Simulation summary

We ran r2SCAN on an O atom (neighbours In at 2.11 Å (which has 6 O), In at 2.16 Å (5 O), In at 2.17 Å (6 O), In at 2.37 Å (6 O)) in low-density a-InGaZnO4 (ρ = 5.24 g/cm³) (sample 8, generated by quenching, no defect introduced) (remark: not checked against measurements; a learned potential made the glass) and found that its O 1s BE shift (initial state only) vs. mean O BE of the defect-free film is 0.02 eV.